r2SCAN+rVV10 run on holmium-doped tetragonal ZrO2 (space group P42/nmc) with Ho on 6.25% of its cation sites and compensating vacancies on 1.56% of its O sites, σ = 0, single SQS configuration, Zr30Ho2O63 finished: effective coordination number of Ho = 7.7, mean bond length of Ho = 2.316 Å, effective coordination number of Zr = 6.8, mean bond length of Zr = 2.159 Å, effective coordination number of O = 3.4, mean bond length of O = 2.167 Å